Computed values

| crystal | symmetry | case | theory | ionization energy [eV] |
|---|---|---|---|---|
| PbSO3 | P21/m | (010) surface, 8.0 Å film | PBE | 5.9 |
| (1 0 0)-oriented Cd2Hg3Se2Te3 surface | Imm2 | film 6.8 angstroms in thickness | PBE | 4.9 |